According to r2SCAN+rVV10, Mg_2 on bare Si(100)-p(2×2) with tilted (buckled) dimers (most stable isomer lying flat on the surface) has a closest Mg···Mg contact within the cluster of 3.07 angstrom, a distance to the nearest surface Si atom of 2.61 angstrom, a net spin magnetisation of the cluster by Hirshfeld partitioning of 0.4 μ_B and an energy to detach the cluster from the support with its shape held frozen (positive if bound) of 4.25 eV.
According to r2SCAN+rVV10, Mg5 cluster on Ru(0001) (most stable 3D or vertical isomer) (remark: the program warned about an electronic state) has a closest Mg···Mg contact within the cluster of 2.98 angstrom, a distance to the nearest surface Ru atom of 2.62 angstrom, a sum of the Bader charges of the cluster atoms of 3.97 e, a net spin magnetisation of the cluster by Hirshfeld partitioning of 0.0 μ_B and an energy to detach the cluster from the support with its shape held frozen (positive if bound) of 10.20 eV.